DFT results

We ran PBEsol on PbTa2 (I4/mmm, tetragonal) and found that its elastic stiffness constant C13 is 104.6 GPa, its elastic stiffness constant C33 is 239.5 GPa, its elastic stiffness constant C44 is 89.46 GPa, its νH is 0.285, its longitudinal wave velocity of the polycrystalline aggregate is 4.041 km/s and its S-wave velocity of the polycrystalline material is 2.216 km/s. We ran PBEsol on CaPb2Te3 (P-3m1) and found that its elastic stiffness constant C13 is 34.18 GPa, its elastic stiffness constant C33 is 64.17 GPa, its elastic stiffness constant C44 is 39.47 GPa, its νH is 0.262, its longitudinal wave velocity of the polycrystalline aggregate is 3.290 km/s and its S-wave velocity of the polycrystalline material is 1.870 km/s. When AlCr6Si (P4/mmm, tetragonal) is calculated with PBEsol (remark: doubtful), the elastic stiffness constant C13 is 127.3 GPa, the elastic stiffness constant C33 is 322.6 GPa, the elastic stiffness constant C44 is 129.7 GPa, the largest local magnetic moment (spin contribution) is 1.470 μ_B, the νH is 0.252 and the longitudinal wave velocity of the polycrystalline aggregate is 7.054 km/s. When Mo5Mn4Ta (P4/mmm, tetragonal) is calculated with PBEsol, the elastic stiffness constant C13 is 182.3 GPa, the elastic stiffness constant C33 is 366.8 GPa, the elastic stiffness constant C44 is 67.21 GPa, the largest local magnetic moment (spin contribution) is 1.196 μ_B, the νH is 0.374 and the longitudinal wave velocity of the polycrystalline aggregate is 5.474 km/s. When GaIr2Ti (I4/mmm, tetragonal) is calculated with PBEsol, the elastic stiffness constant C13 is 195.0 GPa, the elastic stiffness constant C33 is 372.6 GPa, the elastic stiffness constant C44 is 119.3 GPa, the νH is 0.306, the longitudinal wave velocity of the polycrystalline aggregate is 5.248 km/s and the S-wave velocity of the polycrystalline material is 2.773 km/s. We ran r2SCAN on Zn2TlNaP2 (P-3m1, trigonal) and found that its elastic stiffness constant C13 is 16.63 GPa, its elastic stiffness constant C33 is 50.41 GPa, its elastic stiffness constant C44 is 18.16 GPa, its νH is 0.241, its longitudinal wave velocity of the polycrystalline aggregate is 4.044 km/s and its S-wave velocity of the polycrystalline material is 2.363 km/s. When SnSi4C5 (R3m, rhombohedral) is calculated with GFN1-xTB (tight binding), the elastic stiffness constant C13 is 81.16 GPa, the elastic stiffness constant C33 is 424.2 GPa, the elastic stiffness constant C44 is 91.90 GPa, the νH is 0.247, the Vickers hardness HV from an empirical formula is 18.36 GPa and the longitudinal wave velocity of the polycrystalline aggregate is 9.341 km/s. We ran PBEsol on MoMgF6 (P-31c, trigonal) and found that its elastic stiffness constant C13 is 21.12 GPa, its elastic stiffness constant C33 is 83.01 GPa, its elastic stiffness constant C44 is 40.27 GPa, its largest local magnetic moment (spin contribution) is 1.246 μ_B, its νH is 0.147 and its longitudinal wave velocity of the polycrystalline aggregate is 4.093 km/s. When GaIn2Zr (I4/mmm, tetragonal) is calculated with HSE06, the elastic stiffness constant C13 is 42.55 GPa, the elastic stiffness constant C33 is 173.1 GPa, the elastic stiffness constant C44 is 67.42 GPa, the νH is 0.216, the longitudinal wave velocity of the polycrystalline aggregate is 4.787 km/s and the S-wave velocity of the polycrystalline material is 2.882 km/s. When Al2Fe9Si (P-3m1, trigonal) is calculated with r2SCAN, the elastic stiffness constant C13 is 76.37 GPa, the elastic stiffness constant C33 is 339.8 GPa, the elastic stiffness constant C44 is 60.89 GPa, the largest local magnetic moment (spin contribution) is 2.587 μ_B, the νH is 0.312 and the longitudinal wave velocity of the polycrystalline aggregate is 6.234 km/s. We ran PBEsol on Al2S3 (I41md, tetragonal) and found that its elastic stiffness constant C13 is 12.52 GPa, its elastic stiffness constant C33 is 53.03 GPa, its elastic stiffness constant C44 is 20.78 GPa, its νH is 0.245, its longitudinal wave velocity of the polycrystalline aggregate is 5.152 km/s and its S-wave velocity of the polycrystalline material is 2.993 km/s. We ran PBEsol on Zn2Cr4CS (P-3m1, trigonal) (remark: not the ground state) and found that its elastic stiffness constant C13 is 133.1 GPa, its elastic stiffness constant C33 is 327.1 GPa, its elastic stiffness constant C44 is 108.9 GPa, its largest local magnetic moment (spin contribution) is 0.645 μ_B, its νH is 0.248 and its longitudinal wave velocity of the polycrystalline aggregate is 6.701 km/s. When Ga2CdSiAs4 (I-42m, tetragonal) is calculated with r2SCAN, the elastic stiffness constant C13 is 52.02 GPa, the elastic stiffness constant C33 is 104.2 GPa, the elastic stiffness constant C44 is 53.40 GPa, the νH is 0.255, the longitudinal wave velocity of the polycrystalline aggregate is 4.921 km/s and the S-wave velocity of the polycrystalline material is 2.822 km/s. When AlBN2 (P3m1, trigonal) is calculated with PBEsol, the elastic stiffness constant C13 is 115.0 GPa, the elastic stiffness constant C33 is 639.5 GPa, the elastic stiffness constant C44 is 118.6 GPa, the νH is 0.264, the Vickers hardness HV from an empirical formula is 21.41 GPa and the longitudinal wave velocity of the polycrystalline aggregate is 11.53 km/s. When Cu3VS3Te (R3m) is calculated with PBEsol, the elastic stiffness constant C13 is 33.67 GPa, the elastic stiffness constant C33 is 77.03 GPa, the elastic stiffness constant C44 is 33.05 GPa, the νH is 0.256, the longitudinal wave velocity of the polycrystalline aggregate is 4.165 km/s and the S-wave velocity of the polycrystalline material is 2.384 km/s. When TlInF6 (R-3, rhombohedral) (using the BiTlF6 cell parameters) is calculated with PBEsol (remark: doubtful: it relaxed to a cell whose proportions differ from the given one's by over 8%), the elastic stiffness constant C13 is 9.33 GPa, the elastic stiffness constant C33 is 50.75 GPa, the elastic stiffness constant C44 is 30.41 GPa, the νH is -0.030, the longitudinal wave velocity of the polycrystalline aggregate is 2.679 km/s and the S-wave velocity of the polycrystalline material is 1.922 km/s.